Calculated properties

At the PBEsol level, GaAl$_{2}$P$_{2}$As [#156] (P = 0.5 GPa) shows a volume of 21.0 Å³/atom. At the r2SCAN level, Ca$_{3}$Zr$_{2}$TiN$_{6}$ [#12] (remark: doubtful) shows an electron effective mass of 0.31 m_e. According to PBEsol, GaAlBP$_{3}$ [#156] (P = 8 GPa) (remark: without LO-TO splitting) has a highest zone-center phonon of 742 cm-1. At the PBEsol level, MoPtAl$_{2}$ [#123] shows a lowest optical phonon at the zone centre (negative if imaginary) of 110.8 cm⁻¹, a resistivity from phonons at 300 K (in the basal plane) of 21.57 μΩ cm, a resistivity from phonons at 300 K (along c) of 27.81 μΩ cm, an electron-phonon coupling constant λ of 0.449 and an electrons' mean free path at 300 K of 6.718 nm. At the PET-MAD-S 1.6 (machine-learned potential) level, In2Au3Sb5 [R3m] shows a volume of 31.2 Å³/atom. At the PBEsol level, CuAuZnPbSe4 [I-4] (remark: without LO-TO splitting) shows a highest zone-center phonon of 208 cm-1. According to r2SCAN+D4, BaCaHgF$_{6}$ [#44] (remark: doubtful) has a hole mass (harmonic mean over directions) of 7.883 m_e. According to r2SCAN, Cu$_{2}$CdHfSe$_{2}$Te$_{2}$ [#42] (remark: doubtful) has a hole mass (harmonic mean over directions) of 0.622 m_e. At the PET-MAD-S 1.6 (machine-learned potential) level, AuCu$_{2}$SbS$_{4}$ [#121] (-2% uniaxial deformation along [001]) shows a volume of 20.6 Å³/atom. At the r2SCAN level, Ti$_{2}$PdSb$_{3}$ [#115] (keeping the Hf$_{2}$PdSb$_{3}$ lattice) shows a theoretical band gap of 0.00 eV. According to MACE-MPA-0 (machine-learned potential), Nb$_{2}$RuNiSn$_{2}$ [#122] has an elastic constant C44 of 65.00 GPa, a Poisson's ratio (Hill average) of 0.336, a longitudinal speed of sound in a polycrystal of 5.572 km/s, a transverse speed of sound in a polycrystal of 2.768 km/s and an elastic Debye temperature of 346.1 K. At the HISS+SOC level, HgCd$_{2}$S$_{2}$Se [#160] shows a lowest optical phonon at the zone centre (negative if imaginary) of 30.67 cm⁻¹.